Relaxed structures from a DFT study of the O vacancy at the threading edge (a-type) dislocation in ZnO (P63mc)

They can include metastable forms and reference structures, such as a clean host or a free molecule. Learned potentials proposed many of the starting structures, and made any amorphous part.

The defect in the dipole's cell (O339Zn340), relaxed in r2SCAN:
679
Lattice="27.3351 0 0 1.646 28.0585 -0.0001 0 0 10.4225" pbc="T T T"
Zn 19.648 0.171 0.003
Zn 16.277 0.251 0.006
Zn 12.838 0.449 0.004
Zn 9.412 0.633 0.002
Zn 6.016 0.669 0
Zn 9.08 9.152 0.005
Zn 7.656 12.094 -0.001
Zn 9.208 14.89 -0.001
Zn 7.642 17.749 0.003
Zn 10.775 17.685 0.003
Zn 18.625 20.076 0.022
Zn 23.948 20.158 0.018
Zn 15.536 20.324 0.023
Zn 2.83 20.473 0
Zn 6.033 20.541 0.004
Zn 9.245 20.537 0.007
Zn 12.425 20.459 0.012
Zn 21.404 22.711 0.043
Zn 14.296 23.134 0.015
Zn 10.978 23.25 0.008
Zn 7.65 23.286 0.003
Zn 19.621 25.502 0.016
Zn 22.998 25.509 0.002
Zn 16.149 25.743 0.013
Zn 12.733 25.911 0.01
Zn 5.968 25.982 0.001
Zn 9.35 25.998 0.005
Zn 17.502 23.026 0.12
O 3.341 8.894 1.949
O 9.108 9.201 1.948
O 6.174 9.274 1.933
O 19.761 11.281 1.945
O 22.864 11.294 1.945
O 25.928 11.467 1.948
O 1.601 11.714 1.95
O 4.553 12.008 1.943
O 21.303 14.106 1.92
O 18.264 14.23 1.935
O 24.334 14.271 1.932
O 15.275 14.507 1.95
O 27.327 14.544 1.949
O 19.807 17.035 1.936
O 22.774 17.075 1.921
O 16.868 17.345 1.93
O 25.722 17.369 1.94
O 19.647 0.146 1.993
O 16.273 0.219 1.998
O 23.029 0.184 1.989
O 26.474 0.338 1.985
O 12.847 0.414 1.997
O 2.592 0.522 1.988
O 9.416 0.618 1.999
O 6.02 0.656 1.996
O 17.972 2.897 1.985
O 21.336 2.873 1.981
O 24.721 2.937 1.98
O 14.591 3.007 1.987
O 0.819 3.088 1.981
O 11.161 3.218 1.992
O 4.274 3.299 1.99
O 7.716 3.448 2.006
O 19.673 5.618 1.973
O 23.003 5.63 1.971
O 16.343 5.686 1.975
O 26.357 5.722 1.971
O 12.981 5.836 1.978
O 2.424 5.903 1.973
O 9.543 6.119 1.991
O 5.893 6.216 1.992
O 21.325 8.424 1.958
O 18.143 8.467 1.96
O 24.508 8.489 1.957
O 15.007 8.612 1.962
O 27.643 8.657 1.957
O 11.96 8.827 1.958
O 16.69 11.427 1.951
O 13.679 11.664 1.954
O 10.729 11.948 1.95
O 7.66 12.112 1.952
O 12.282 14.74 1.956
O 2.99 14.785 1.951
O 6.082 14.919 1.958
O 9.217 14.903 1.96
O 1.404 17.581 1.955
O 13.859 17.551 1.962
O 4.499 17.714 1.962
O 10.785 17.697 1.966
O 7.647 17.754 1.966
O 18.729 20.147 1.966
O 23.853 20.153 1.974
O 15.606 20.336 1.983
O 26.981 20.342 1.96
O 2.822 20.468 1.966
O 6.036 20.535 1.972
O 9.257 20.534 1.975
O 12.456 20.462 1.978
O 21.313 22.632 2.043
O 17.769 22.889 2.023
O 24.835 22.896 1.982
O 14.356 23.109 1.998
O 28.27 23.096 1.979
O 4.311 23.225 1.979
O 10.996 23.235 1.989
O 7.657 23.272 1.983
O 19.61 25.476 2.011
O 22.982 25.472 1.999
O 16.177 25.679 2.002
O 26.443 25.653 1.987
O 2.555 25.836 1.985
O 12.745 25.885 1.998
O 5.97 25.963 1.988
O 9.355 25.98 1.993
Zn 21.308 15.939 2.539
Zn 19.65 2.032 2.603
Zn 16.258 2.111 2.605
Zn 23.042 2.071 2.601
Zn 26.472 2.221 2.6
Zn 12.83 2.307 2.606
Zn 2.591 2.409 2.602
Zn 9.39 2.516 2.607
Zn 6.024 2.552 2.607
Zn 21.341 4.75 2.598
Zn 17.994 4.774 2.6
Zn 24.7 4.814 2.597
Zn 14.631 4.887 2.6
Zn 0.76 4.963 2.596
Zn 11.211 5.096 2.603
Zn 4.211 5.175 2.603
Zn 7.708 5.355 2.607
Zn 16.532 7.548 2.6
Zn 19.723 7.486 2.598
Zn 22.935 7.498 2.596
Zn 26.126 7.581 2.596
Zn 1.911 7.72 2.595
Zn 13.408 7.67 2.6
Zn 4.911 7.916 2.596
Zn 10.383 7.852 2.602
Zn 18.181 10.325 2.592
Zn 21.317 10.283 2.59
Zn 24.451 10.347 2.59
Zn 15.103 10.47 2.594
Zn 27.518 10.513 2.59
Zn 3.189 10.743 2.586
Zn 12.096 10.683 2.591
Zn 9.147 11.037 2.61
Zn 6.131 11.098 2.603
Zn 19.746 13.129 2.579
Zn 22.87 13.142 2.578
Zn 16.677 13.28 2.583
Zn 25.922 13.321 2.579
Zn 13.691 13.523 2.588
Zn 1.58 13.57 2.586
Zn 4.577 13.847 2.599
Zn 10.696 13.791 2.601
Zn 7.644 13.948 2.608
Zn 18.227 16.076 2.559
Zn 24.35 16.117 2.562
Zn 15.289 16.365 2.589
Zn 27.308 16.401 2.589
Zn 2.993 16.635 2.596
Zn 12.272 16.59 2.601
Zn 6.082 16.768 2.605
Zn 9.198 16.751 2.607
Zn 20.076 18.875 2.554
Zn 22.501 18.906 2.567
Zn 17.08 19.184 2.572
Zn 25.506 19.212 2.573
Zn 1.272 19.435 2.587
Zn 13.986 19.401 2.603
Zn 4.444 19.571 2.597
Zn 7.644 19.611 2.603
Zn 10.835 19.552 2.604
Zn 19.476 21.899 2.599
Zn 23.171 21.926 2.608
Zn 15.985 22.151 2.646
Zn 26.604 22.177 2.583
Zn 2.652 22.327 2.591
Zn 12.639 22.317 2.608
Zn 5.992 22.4 2.6
Zn 9.314 22.396 2.605
Zn 21.302 24.575 2.609
Zn 17.848 24.79 2.641
Zn 24.761 24.774 2.595
Zn 14.407 24.987 2.616
Zn 28.211 24.969 2.598
Zn 4.291 25.099 2.601
Zn 7.664 25.145 2.607
Zn 11.024 25.108 2.612
Zn 19.595 27.383 2.609
Zn 22.992 27.371 2.605
Zn 26.434 27.537 2.601
Zn 16.161 27.576 2.614
Zn 2.553 27.717 2.601
Zn 5.98 27.846 2.605
Zn 12.73 27.774 2.611
Zn 9.353 27.863 2.611
Zn 7.616 8.366 2.779
O 4.889 7.91 4.549
O 6.149 11.05 4.55
O 19.736 13.113 4.54
O 22.878 13.125 4.539
O 16.652 13.257 4.546
O 25.948 13.296 4.544
O 21.31 15.902 4.494
O 18.185 16.036 4.517
O 24.394 16.074 4.523
O 19.834 18.803 4.529
O 22.736 18.832 4.543
O 16.988 19.174 4.537
O 25.589 19.205 4.542
O 19.648 2.049 4.592
O 16.256 2.127 4.595
O 23.042 2.092 4.589
O 26.472 2.245 4.587
O 12.83 2.322 4.597
O 2.592 2.429 4.592
O 9.395 2.516 4.602
O 6.022 2.552 4.601
O 17.994 4.785 4.581
O 21.34 4.763 4.579
O 24.698 4.83 4.578
O 14.632 4.899 4.584
O 0.759 4.98 4.579
O 11.21 5.109 4.592
O 4.218 5.191 4.591
O 7.719 5.314 4.609
O 16.532 7.547 4.566
O 19.722 7.489 4.565
O 22.933 7.501 4.564
O 26.123 7.581 4.561
O 1.905 7.717 4.556
O 13.408 7.667 4.564
O 10.384 7.848 4.56
O 7.597 8.048 4.615
O 18.172 10.316 4.556
O 21.315 10.276 4.553
O 24.456 10.337 4.554
O 15.089 10.456 4.559
O 27.529 10.499 4.555
O 3.196 10.741 4.552
O 12.081 10.675 4.559
O 9.12 10.977 4.559
O 13.668 13.507 4.558
O 1.599 13.558 4.555
O 4.595 13.826 4.557
O 10.674 13.765 4.562
O 7.642 13.922 4.562
O 15.265 16.347 4.56
O 27.328 16.385 4.559
O 3.011 16.621 4.563
O 12.254 16.574 4.568
O 9.191 16.737 4.57
O 6.089 16.755 4.568
O 1.31 19.426 4.563
O 13.954 19.394 4.576
O 10.824 19.546 4.578
O 4.459 19.566 4.571
O 7.646 19.607 4.576
O 19.452 21.909 4.622
O 23.17 21.932 4.62
O 16.011 22.172 4.633
O 26.612 22.188 4.586
O 2.657 22.338 4.583
O 12.644 22.326 4.598
O 5.996 22.409 4.585
O 9.317 22.404 4.59
O 21.298 24.594 4.613
O 17.841 24.79 4.63
O 24.76 24.802 4.593
O 14.411 25.001 4.607
O 28.211 24.993 4.589
O 4.292 25.117 4.59
O 11.027 25.121 4.599
O 7.666 25.159 4.594
O 19.59 27.398 4.606
O 22.992 27.392 4.601
O 16.159 27.59 4.607
O 26.435 27.565 4.592
O 2.554 27.742 4.591
O 12.732 27.786 4.603
O 5.979 27.861 4.595
O 9.354 27.875 4.6
Zn 5.951 6.272 5.149
Zn 19.791 16.938 5.108
Zn 22.795 16.973 5.142
Zn 16.274 0.246 5.215
Zn 19.65 0.171 5.214
Zn 23.033 0.211 5.208
Zn 12.842 0.44 5.214
Zn 26.477 0.367 5.206
Zn 2.593 0.548 5.207
Zn 9.414 0.63 5.213
Zn 6.018 0.668 5.211
Zn 17.972 2.916 5.207
Zn 21.338 2.893 5.205
Zn 14.589 3.029 5.205
Zn 24.723 2.958 5.2
Zn 0.822 3.112 5.199
Zn 11.156 3.239 5.202
Zn 4.28 3.325 5.199
Zn 7.713 3.433 5.205
Zn 19.673 5.627 5.197
Zn 23.005 5.639 5.194
Zn 16.338 5.693 5.194
Zn 26.365 5.729 5.186
Zn 12.966 5.843 5.181
Zn 2.446 5.912 5.17
Zn 9.507 6.142 5.162
Zn 21.325 8.421 5.196
Zn 18.143 8.462 5.197
Zn 24.507 8.482 5.194
Zn 15.008 8.601 5.197
Zn 27.639 8.644 5.193
Zn 11.966 8.819 5.197
Zn 3.323 8.891 5.191
Zn 6.171 9.237 5.203
Zn 9.081 9.152 5.216
Zn 19.757 11.268 5.192
Zn 22.867 11.28 5.191
Zn 16.681 11.41 5.194
Zn 25.935 11.448 5.192
Zn 13.672 11.65 5.194
Zn 1.601 11.703 5.191
Zn 10.712 11.923 5.2
Zn 4.561 11.99 5.196
Zn 7.657 12.094 5.21
Zn 21.304 14.08 5.185
Zn 18.244 14.201 5.183
Zn 24.354 14.235 5.184
Zn 15.26 14.486 5.187
Zn 27.338 14.526 5.186
Zn 12.266 14.721 5.201
Zn 3.001 14.771 5.198
Zn 6.085 14.91 5.208
Zn 9.209 14.891 5.209
Zn 16.858 17.321 5.192
Zn 25.732 17.353 5.188
Zn 13.844 17.534 5.205
Zn 1.417 17.571 5.2
Zn 4.505 17.711 5.209
Zn 10.776 17.69 5.214
Zn 7.645 17.751 5.213
Zn 18.558 20.162 5.153
Zn 24.019 20.183 5.17
Zn 15.556 20.322 5.219
Zn 27.036 20.349 5.201
Zn 2.84 20.476 5.207
Zn 6.039 20.542 5.212
Zn 9.251 20.538 5.216
Zn 12.435 20.463 5.218
Zn 21.322 22.689 5.203
Zn 24.856 22.936 5.218
Zn 14.347 23.129 5.232
Zn 28.274 23.12 5.208
Zn 4.311 23.243 5.21
Zn 10.994 23.248 5.219
Zn 7.655 23.286 5.214
Zn 19.619 25.509 5.229
Zn 22.991 25.501 5.216
Zn 16.165 25.71 5.232
Zn 26.447 25.684 5.21
Zn 2.557 25.862 5.209
Zn 12.741 25.905 5.22
Zn 5.969 25.982 5.212
Zn 9.353 25.996 5.216
Zn 17.784 22.919 5.257
Zn 21.276 19.637 5.462
O 6.174 9.274 7.144
O 21.304 14.084 7.137
O 18.25 14.198 7.141
O 24.345 14.245 7.145
O 19.792 16.902 7.058
O 22.781 16.972 7.097
O 18.528 20.161 7.111
O 24.027 20.187 7.132
O 16.275 0.225 7.208
O 19.647 0.153 7.205
O 23.032 0.19 7.199
O 26.476 0.341 7.196
O 12.846 0.417 7.207
O 2.593 0.524 7.199
O 9.416 0.619 7.21
O 6.02 0.658 7.207
O 17.972 2.899 7.195
O 21.337 2.875 7.193
O 24.723 2.938 7.191
O 14.59 3.009 7.198
O 0.82 3.088 7.192
O 11.16 3.219 7.203
O 4.275 3.3 7.201
O 7.716 3.448 7.217
O 19.673 5.617 7.183
O 23.004 5.629 7.182
O 16.342 5.685 7.186
O 26.358 5.721 7.182
O 12.98 5.835 7.189
O 2.425 5.902 7.184
O 9.543 6.119 7.202
O 5.893 6.216 7.203
O 21.325 8.419 7.169
O 18.142 8.462 7.171
O 24.509 8.485 7.168
O 15.004 8.608 7.172
O 27.645 8.653 7.168
O 11.959 8.826 7.169
O 3.341 8.893 7.16
O 9.107 9.201 7.159
O 19.76 11.268 7.155
O 22.866 11.282 7.154
O 16.685 11.415 7.161
O 25.932 11.457 7.16
O 1.602 11.712 7.161
O 13.677 11.661 7.165
O 10.728 11.947 7.161
O 4.554 12.007 7.154
O 7.66 12.111 7.163
O 15.271 14.499 7.159
O 27.329 14.539 7.157
O 12.279 14.738 7.166
O 2.992 14.783 7.162
O 6.083 14.918 7.169
O 9.216 14.901 7.171
O 16.868 17.339 7.165
O 25.719 17.368 7.159
O 13.851 17.549 7.172
O 1.409 17.579 7.166
O 4.502 17.714 7.173
O 10.781 17.696 7.178
O 7.646 17.753 7.178
O 15.531 20.346 7.181
O 27.049 20.357 7.166
O 2.847 20.475 7.174
O 6.042 20.538 7.181
O 9.249 20.536 7.184
O 12.426 20.467 7.184
O 21.337 22.69 7.194
O 24.856 22.919 7.201
O 14.353 23.117 7.213
O 28.279 23.105 7.189
O 4.315 23.229 7.19
O 10.993 23.238 7.199
O 7.657 23.275 7.194
O 19.616 25.49 7.226
O 22.989 25.487 7.213
O 16.177 25.683 7.225
O 26.446 25.661 7.199
O 2.558 25.839 7.196
O 12.745 25.888 7.21
O 5.971 25.965 7.199
O 9.355 25.982 7.204
O 21.247 19.851 7.338
O 17.806 22.886 7.254
Zn 19.666 18.686 7.685
Zn 22.857 18.761 7.733
Zn 19.522 21.821 7.713
Zn 23.174 21.906 7.741
Zn 19.65 2.037 7.815
Zn 16.258 2.115 7.816
Zn 23.043 2.075 7.812
Zn 26.473 2.223 7.812
Zn 12.829 2.309 7.816
Zn 2.592 2.41 7.814
Zn 9.39 2.517 7.818
Zn 6.024 2.552 7.818
Zn 17.994 4.775 7.811
Zn 21.342 4.751 7.81
Zn 24.701 4.815 7.808
Zn 14.63 4.887 7.811
Zn 0.761 4.963 7.808
Zn 11.21 5.096 7.814
Zn 4.212 5.175 7.815
Zn 7.708 5.355 7.819
Zn 16.531 7.546 7.811
Zn 19.722 7.484 7.809
Zn 22.936 7.496 7.808
Zn 26.128 7.578 7.808
Zn 1.913 7.718 7.807
Zn 13.405 7.668 7.812
Zn 4.912 7.915 7.807
Zn 10.382 7.852 7.814
Zn 18.178 10.319 7.805
Zn 21.317 10.277 7.802
Zn 24.453 10.341 7.803
Zn 15.098 10.463 7.807
Zn 27.524 10.507 7.804
Zn 3.19 10.742 7.797
Zn 12.094 10.681 7.803
Zn 9.146 11.036 7.821
Zn 6.131 11.097 7.815
Zn 19.742 13.114 7.79
Zn 22.874 13.127 7.791
Zn 16.662 13.263 7.797
Zn 25.936 13.306 7.797
Zn 13.685 13.519 7.8
Zn 1.584 13.568 7.796
Zn 4.578 13.846 7.81
Zn 10.694 13.79 7.812
Zn 7.643 13.946 7.82
Zn 21.298 15.911 7.789
Zn 18.204 16.028 7.79
Zn 24.378 16.076 7.794
Zn 15.275 16.355 7.796
Zn 27.316 16.395 7.793
Zn 2.999 16.632 7.808
Zn 12.265 16.587 7.811
Zn 9.195 16.748 7.818
Zn 6.084 16.765 7.817
Zn 16.961 19.196 7.823
Zn 25.611 19.223 7.814
Zn 1.317 19.433 7.806
Zn 13.937 19.399 7.818
Zn 4.459 19.57 7.812
Zn 7.643 19.61 7.816
Zn 10.817 19.55 7.818
Zn 16.018 22.161 7.78
Zn 26.613 22.181 7.788
Zn 2.656 22.331 7.802
Zn 12.64 22.318 7.809
Zn 5.994 22.402 7.81
Zn 9.314 22.398 7.814
Zn 21.306 24.578 7.816
Zn 17.854 24.772 7.819
Zn 24.762 24.786 7.814
Zn 14.408 24.99 7.826
Zn 28.212 24.975 7.809
Zn 4.292 25.102 7.812
Zn 7.664 25.146 7.818
Zn 11.024 25.11 7.821
Zn 19.595 27.389 7.822
Zn 22.993 27.381 7.815
Zn 26.436 27.543 7.813
Zn 16.162 27.581 7.816
Zn 2.555 27.72 7.813
Zn 5.98 27.848 7.816
Zn 12.73 27.776 7.82
Zn 9.353 27.864 7.822
Zn 7.616 8.365 7.99
Zn 21.172 20.068 9.502
O 19.758 18.712 9.636
O 21.305 15.924 9.737
O 18.213 16.038 9.746
O 22.672 18.896 9.695
O 19.881 21.576 9.714
O 19.648 2.049 9.804
O 16.258 2.13 9.807
O 23.043 2.093 9.8
O 26.472 2.245 9.799
O 12.829 2.327 9.808
O 2.592 2.429 9.804
O 9.394 2.518 9.814
O 6.021 2.553 9.812
O 17.995 4.787 9.793
O 21.34 4.763 9.791
O 24.698 4.831 9.789
O 14.633 4.901 9.796
O 0.758 4.981 9.791
O 11.21 5.111 9.803
O 4.217 5.192 9.803
O 7.718 5.315 9.82
O 16.532 7.549 9.778
O 19.722 7.49 9.777
O 22.933 7.502 9.776
O 26.122 7.584 9.773
O 1.902 7.72 9.769
O 13.408 7.668 9.775
O 10.384 7.849 9.772
O 4.888 7.911 9.76
O 7.596 8.048 9.826
O 18.173 10.317 9.768
O 21.317 10.278 9.766
O 24.454 10.342 9.766
O 15.09 10.457 9.772
O 27.522 10.506 9.769
O 3.194 10.743 9.763
O 12.081 10.675 9.771
O 9.119 10.977 9.771
O 6.147 11.051 9.761
O 19.738 13.114 9.751
O 22.878 13.131 9.751
O 16.654 13.259 9.761
O 25.929 13.316 9.762
O 13.67 13.508 9.77
O 1.592 13.56 9.766
O 4.591 13.827 9.768
O 10.673 13.765 9.773
O 7.639 13.922 9.774
O 24.326 16.123 9.751
O 15.269 16.347 9.766
O 27.309 16.386 9.763
O 3.001 16.621 9.774
O 12.254 16.573 9.779
O 9.188 16.735 9.782
O 6.084 16.754 9.78
O 16.989 19.203 9.794
O 25.549 19.215 9.784
O 1.293 19.424 9.782
O 13.945 19.39 9.793
O 10.817 19.543 9.792
O 4.451 19.565 9.786
O 7.64 19.605 9.79
O 23.184 21.914 9.782
O 15.947 22.162 9.797
O 26.619 22.186 9.792
O 2.657 22.335 9.794
O 12.619 22.319 9.803
O 5.992 22.406 9.796
O 9.308 22.402 9.8
O 21.303 24.59 9.835
O 17.838 24.782 9.832
O 24.761 24.794 9.813
O 14.406 25.004 9.822
O 28.212 24.992 9.802
O 4.291 25.116 9.802
O 11.024 25.122 9.811
O 7.664 25.159 9.805
O 19.587 27.391 9.821
O 22.993 27.396 9.812
O 16.16 27.606 9.813
O 26.435 27.563 9.804
O 2.554 27.742 9.803
O 12.731 27.79 9.813
O 5.979 27.862 9.807
O 9.353 27.876 9.811
Zn 23.034 0.213 10.42
Zn 26.476 0.366 10.418
Zn 2.593 0.549 10.419
Zn 17.974 2.919 10.419
Zn 21.338 2.893 10.416
Zn 14.589 3.031 10.416
Zn 24.724 2.96 10.412
Zn 0.822 3.113 10.41
Zn 11.155 3.242 10.414
Zn 4.279 3.326 10.411
Zn 7.712 3.434 10.416
Zn 19.674 5.628 10.409
Zn 23.006 5.64 10.406
Zn 16.339 5.694 10.406
Zn 26.365 5.732 10.398
Zn 12.966 5.843 10.393
Zn 2.445 5.913 10.382
Zn 9.507 6.143 10.374
Zn 5.95 6.272 10.36
Zn 21.326 8.423 10.407
Zn 18.143 8.463 10.409
Zn 24.507 8.486 10.406
Zn 15.008 8.602 10.41
Zn 27.636 8.649 10.404
Zn 11.965 8.819 10.409
Zn 3.322 8.892 10.403
Zn 6.171 9.238 10.415
Zn 19.758 11.27 10.405
Zn 22.866 11.287 10.404
Zn 16.681 11.411 10.407
Zn 25.929 11.462 10.403
Zn 1.599 11.705 10.404
Zn 13.672 11.651 10.406
Zn 10.711 11.922 10.412
Zn 4.559 11.99 10.408
Zn 21.304 14.089 10.389
Zn 18.248 14.201 10.398
Zn 24.334 14.273 10.393
Zn 15.261 14.488 10.401
Zn 27.334 14.53 10.402
Zn 12.265 14.719 10.414
Zn 2.997 14.771 10.41
Zn 6.082 14.91 10.42
Zn 19.805 16.968 10.413
Zn 22.735 17.081 10.395
Zn 16.867 17.32 10.384
Zn 25.716 17.351 10.398
Zn 13.846 17.527 10.421
Zn 1.403 17.566 10.414
Zn 4.498 17.708 10.421
Zn 27.018 20.349 10.419
Zn 24.855 22.915 10.41
Zn 28.274 23.118 10.418
Zn 4.309 23.242 10.421
Zn 26.448 25.681 10.421
Zn 2.557 25.862 10.421
